Simulation summary

We ran transition-state theory on rev-vdW-DF2//r2SCAN+rVV10 on the reaction Mo(cht)(CO)3 → Mo(cht)(CO)2* + CO* (Mo(cht)(CO)3 = tricarbonyl(cycloheptatriene)molybdenum) at a full inhibitor layer of bis(dimethylamino)dimethylsilane (bound by SiMe2(NMe2)2 → SiC4H12N* + C2H6N*; 1.3 per nm²) on bare (110) face of tungsten (lateral cell area 1.48 nm², under 10 Pa of gas) (remark: not checked against measurements; from a constrained structure, not a true saddle; the inhibitors move aside, over an unknown barrier; the rate leaves out the wait in a deeper state, so may be far too fast; the top may be a constrained point on the way into the layer; with estimated vibrations) and found that its Arrhenius activation energy referenced to the adsorbed state at 250 °C is 1.64 eV, its log k (base 10, k in s⁻¹) for the surface reaction from the adsorbed state at 250 °C is -6.5 and its log10 of the reaction probability at 250 °C is -20.6. We ran transition-state theory on HSE06-D3(BJ)//r2SCAN+rVV10 on the reaction O-H* + HfI4 → O-HfI3* + HI on amorphous TiO2 with 4.1×10¹⁴ OH/cm² (lateral cell area 1.46 nm², under 10 Pa of gas) (remark: r2SCAN+rVV10 missed its lab check on sticking probabilities; one patch of a glass that a learned potential made) and found that its Arrhenius activation energy referenced to the adsorbed state at 250 °C is 0.55 eV, its log k (base 10, k in s⁻¹) for the surface reaction from the adsorbed state at 250 °C is 7.6, its log10 of the rate constant of the reverse reaction in s⁻¹ at 250 °C is 10.8 and its log10 of the reaction probability at 250 °C is 0.0. When the reaction HfCl4 → HfCl3* + Cl* (opening one of the surface's Si-O bonds) on amorphous SiO2 with 4.1 Si-CH3 per nm² (1.45 nm² cell, gas at 10 Pa) is calculated with transition-state theory on optB88-vdW//r2SCAN+rVV10 (remark: r2SCAN+rVV10 missed its lab check on sticking probabilities; an unconfirmed saddle; may include the release of crowding strain; one patch of a glass that a learned potential made; the slab may have a lower form; with estimated vibrations), the Arrhenius activation energy referenced to the adsorbed state at 250 °C is 1.89 eV, the log k (base 10, k in s⁻¹) for the surface reaction from the adsorbed state at 250 °C is -5.0, the log10 of the rate constant of the reverse reaction in s⁻¹ at 250 °C is -10.4 and the log10 of the reaction probability at 250 °C is -13.3. We ran transition-state theory on optB88-vdW//r2SCAN+rVV10 on the reaction [O]* + MoO2Cl2 → Cl* + [O]MoO2Cl* at a full inhibitor layer of butanoic acid (bound by nPrCOOH → C4H7O* + O* + ½ H2; 3.9 per nm²) on bare (110) face of molybdenum (lateral cell area 1.54 nm², under 10 Pa of gas) (remark: not checked against measurements; with estimated vibrations) and found that its Arrhenius activation energy referenced to the adsorbed state at 400 °C is 0.68 eV, its log k (base 10, k in s⁻¹) for the surface reaction from the adsorbed state at 400 °C is 8.1, its log10 of the rate constant of the reverse reaction in s⁻¹ at 400 °C is 5.4 and its log10 of the site-normalised forward rate (s⁻¹) at 400 °C, reverse step neglected is 1.9. We ran transition-state theory on optB88-vdW//r2SCAN+rVV10 on the reaction SiMe3(OMe) → C4H11OSi* + H* (by C-H scission; SiMe3(OMe) = methoxytrimethylsilane) on bare (0001) face of ruthenium (lateral cell area 1.01 nm², under 10 Pa of gas) (remark: r2SCAN+rVV10 missed its lab check on sticking probabilities) and found that its Arrhenius activation energy referenced to the adsorbed state at 250 °C is 0.39 eV, its log k (base 10, k in s⁻¹) for the surface reaction from the adsorbed state at 250 °C is 8.7, its log10 of the rate constant of the reverse reaction in s⁻¹ at 250 °C is 2.7 and its log10 of the reaction probability at 250 °C is -2.0. We ran transition-state theory on optB88-vdW//r2SCAN+rVV10 on the reaction MoCl5 → MoCl4* + Cl* at a full inhibitor layer of iodoethane (bound by EtI + H* → C2H5* + HI; 4.5 per nm²), less one molecule per cell, on amorphous Al2O3 with 7.2 OH per nm² (1.11 nm² cell, gas at 10 Pa) (remark: not checked against measurements; a higher saddle may lie on the way; an unconfirmed saddle; one patch of a glass that a learned potential made; the slab has a lower form; with estimated vibrations) and found that its Arrhenius activation energy referenced to the adsorbed state at 400 °C is 0.49 eV, its log k (base 10, k in s⁻¹) for the surface reaction from the adsorbed state at 400 °C is 8.4 and its log10 of the site-normalised forward rate (s⁻¹) at 400 °C, reverse step neglected is 1.4. We ran transition-state theory on HSE06-D3(BJ)//r2SCAN+rVV10 on the reaction triazole → C2H2N3* + H* (by N-H scission, opening one of the surface's Si-N bonds; triazole = 1,2,4-triazole) on amorphous Si3N4 with 4.3 NH2 and 4.3 NH per 100 Å² of surface (lateral cell area 1.16 nm², under 10 Pa of gas) (remark: r2SCAN+rVV10 missed its lab check on sticking probabilities; a lower path may exist; an unconfirmed saddle; its edge-sharing tetrahedra may be unusually reactive; one patch of a glass that a learned potential made; the slab has a lower form; with estimated vibrations) and found that its Arrhenius activation energy referenced to the adsorbed state at 250 °C is 0.90 eV, its log k (base 10, k in s⁻¹) for the surface reaction from the adsorbed state at 250 °C is 3.7, its log10 of the rate constant of the reverse reaction in s⁻¹ at 250 °C is 6.1 and its log10 of the site-normalised forward rate (s⁻¹) at 250 °C, reverse step neglected is 0.8. We ran transition-state theory on optB88-vdW//r2SCAN+rVV10 on the reaction Hf(NEtMe)4 → C12H31HfN4* + H* (by C-H scission; Hf(NEtMe)4 = tetrakis(ethylmethylamido)hafnium) at a full inhibitor layer of acetic acid (bound by AcOH → C2H3O2* + ½ H2; 6.7 per nm²) on bare (111) face of copper (lateral cell area 1.48 nm², under 10 Pa of gas) (remark: not checked against measurements; the inhibitors move aside, over an unknown barrier; with estimated vibrations) and found that its Arrhenius activation energy referenced to the adsorbed state at 250 °C is 2.44 eV, its log k (base 10, k in s⁻¹) for the surface reaction from the adsorbed state at 250 °C is -11.1 and its log10 of the reaction probability at 250 °C is -24.9.